Simulation summary

When O at the Σ19 (331)[1-10] symmetric tilt grain boundary in fcc Cu (areal solute density 0.9 atoms/nm²) is calculated with DFT-PBEsol (remark: the same calculation in r2SCAN missed its lab check), the segregation energy at the most favorable segregation site, referenced to the lowest-energy bulk Cu site (negative means segregation is favorable) is -1.11 eV.